Calculated properties

A15 V3Pd, +2.4% shear strain between [110] and [001] by vdW-DF2 => density of states within about 0.2 eV of the Fermi energy 1.637 states/eV per atom